Calculated properties

Q: What does r2SCAN+rVV10 shifted to the HSE06 gap give for TaICl3 (Immm)?
A: The theoretical onset–gap separation (E_onset − E_gap) is 0.02 eV, the direct optical absorption onset E_onset at 10 μm⁻¹ is 2.91 eV, the direct optical absorption coefficient α at λ = 589 nm is 0.00 per μm and the limiting efficiency of a 0.5-micrometre-thick solar cell based on the direct absorption spectrum is 14.2 %.

Task: estimate the r2SCAN shifted to the HSE06 gap result for Ca2Hf3S8 (C2/m).
Answer: theoretical onset–gap separation (E_onset − E_gap) 0.23 eV, direct optical absorption onset E_onset at 10 μm⁻¹ 3.12 eV, direct optical absorption coefficient α at λ = 589 nm 0.00 per μm and limiting efficiency of a 0.5-micrometre-thick solar cell based on the direct absorption spectrum 8.3 %

Task: estimate the r2SCAN shifted to the HSE06 gap result for Ag2S (silver sulphide) (P4/nmm).
Answer: theoretical onset–gap separation (E_onset − E_gap) 1.16 eV, direct optical absorption onset E_onset at 10 μm⁻¹ 2.57 eV, direct optical absorption coefficient α at λ = 589 nm 0.00 per μm and limiting efficiency of a 0.5-micrometre-thick solar cell based on the direct absorption spectrum 6.4 %

Task: estimate the r2SCAN+U shifted to the HSE06 gap result for Tl3Zn2VF9 (P-3m1).
Answer: theoretical onset–gap separation (E_onset − E_gap) 1.57 eV, direct optical absorption onset E_onset at 10 μm⁻¹ 5.50 eV, direct optical absorption coefficient α at λ = 589 nm 0.00 per μm and limiting efficiency of a 0.5-micrometre-thick solar cell based on the direct absorption spectrum 1.6 %

Task: estimate the r2SCAN shifted to the HSE06 gap + spin-orbit coupling result for Na5At4Cl (I4/mmm).
Answer: theoretical onset–gap separation (E_onset − E_gap) 0.08 eV, direct optical absorption onset E_onset at 10 μm⁻¹ 4.31 eV, direct optical absorption coefficient α at λ = 589 nm 0.00 per μm and limiting efficiency of a 0.5-micrometre-thick solar cell based on the direct absorption spectrum 7.9 %

Task: estimate the r2SCAN+U shifted to the HSE06 gap result for Ba2Mo3O10 (C2/m).
Answer: theoretical onset–gap separation (E_onset − E_gap) 0.09 eV, direct optical absorption onset E_onset at 10 μm⁻¹ 3.28 eV, direct optical absorption coefficient α at λ = 589 nm 5.1 per μm and limiting efficiency of a 0.5-micrometre-thick solar cell based on the direct absorption spectrum 30.5 %

Q: What does r2SCAN+rVV10 shifted to the HSE06 gap give for RbZnNpS3 (Cmcm)?
A: The theoretical onset–gap separation (E_onset − E_gap) is 0.18 eV, the direct optical absorption onset E_onset at 10 μm⁻¹ is 2.77 eV, the direct optical absorption coefficient α at λ = 589 nm is 0.00 per μm and the limiting efficiency of a 0.5-micrometre-thick solar cell based on the direct absorption spectrum is 11.9 %.

Task: estimate the r2SCAN+U+rVV10 shifted to the HSE06 gap result for Tl2WCl6 (I4/mmm).
Answer: theoretical onset–gap separation (E_onset − E_gap) 1.48 eV, direct optical absorption onset E_onset at 10 μm⁻¹ 2.75 eV, direct optical absorption coefficient α at λ = 589 nm 0.00 per μm and limiting efficiency of a 0.5-micrometre-thick solar cell based on the direct absorption spectrum 5.0 %

Task: estimate the r2SCAN shifted to the HSE06 gap + spin-orbit coupling result for Sr2AgBiS4 (P2/m).
Answer: theoretical onset–gap separation (E_onset − E_gap) 0.29 eV, direct optical absorption onset E_onset at 10 μm⁻¹ 2.64 eV, direct optical absorption coefficient α at λ = 589 nm 4.3 per μm and limiting efficiency of a 0.5-micrometre-thick solar cell based on the direct absorption spectrum 24.6 %

Q: What does r2SCAN shifted to the HSE06 gap give for ordered Rb0.5Li0.5HgF4 (P-1)?
A: The theoretical onset–gap separation (E_onset − E_gap) is 0.14 eV, the direct optical absorption onset E_onset at 10 μm⁻¹ is 2.36 eV, the direct optical absorption coefficient α at λ = 589 nm is 0.00 per μm and the limiting efficiency of a 0.5-micrometre-thick solar cell based on the direct absorption spectrum is 5.4 %.

Q: What does r2SCAN shifted to the HSE06 gap + spin-orbit coupling give for Te2Se (R3m)?
A: The theoretical onset–gap separation (E_onset − E_gap) is 0.23 eV, the direct optical absorption onset E_onset at 10 μm⁻¹ is 1.02 eV, the direct optical absorption coefficient α at λ = 589 nm is 74 per μm and the limiting efficiency of a 0.5-micrometre-thick solar cell based on the direct absorption spectrum is 11.7 %.

Task: estimate the r2SCAN shifted to the HSE06 gap result for Mg2BiH (Pnma).
Answer: theoretical onset–gap separation (E_onset − E_gap) 0.36 eV, direct optical absorption onset E_onset at 10 μm⁻¹ 2.01 eV, direct optical absorption coefficient α at λ = 589 nm 13 per μm and limiting efficiency of a 0.5-micrometre-thick solar cell based on the direct absorption spectrum 22.2 %

Task: estimate the r2SCAN+U shifted to the HSE06 gap result for Ra2La2Mn4O11 (Cmmm).
Answer: theoretical onset–gap separation (E_onset − E_gap) 0.84 eV, direct optical absorption onset E_onset at 10 μm⁻¹ 2.87 eV, direct optical absorption coefficient α at λ = 589 nm 0.00 per μm and limiting efficiency of a 0.5-micrometre-thick solar cell based on the direct absorption spectrum 7.8 %

Q: What does r2SCAN+U shifted to the HSE06 gap give for Mn3CrO8 (P63mc)?
A: The theoretical onset–gap separation (E_onset − E_gap) is 0.09 eV, the direct optical absorption onset E_onset at 10 μm⁻¹ is 2.13 eV, the direct optical absorption coefficient α at λ = 589 nm is 6.2 per μm and the limiting efficiency of a 0.5-micrometre-thick solar cell based on the direct absorption spectrum is 19.3 %.

Task: estimate the r2SCAN shifted to the HSE06 gap result for LaVN3 (P1).
Answer: theoretical onset–gap separation (E_onset − E_gap) 0.20 eV, direct optical absorption onset E_onset at 10 μm⁻¹ 2.37 eV, direct optical absorption coefficient α at λ = 589 nm 0.00 per μm and limiting efficiency of a 0.5-micrometre-thick solar cell based on the direct absorption spectrum 15.7 %

Q: What does r2SCAN+rVV10 shifted to the HSE06 gap give for In2Te2S (I41md)?
A: The theoretical onset–gap separation (E_onset − E_gap) is 0.06 eV, the direct optical absorption onset E_onset at 10 μm⁻¹ is 3.00 eV, the direct optical absorption coefficient α at λ = 589 nm is 2.4 per μm and the limiting efficiency of a 0.5-micrometre-thick solar cell based on the direct absorption spectrum is 22.7 %.